Computed values

RhPt12Cu3 (#123)
functional: r²SCAN
atomic volume: 14.6 Å³/atom

TiMoSi (#62)
functional: r²SCAN
atomic volume: 15.1 Å³/atom

Ag5Si2Te7 (#9)
functional: r2SCAN+rVV10
atomic volume: 29.8 Å³/atom

SrMg9Al2 (I41/amd)
functional: r²SCAN
atomic volume: 23.8 Å³/atom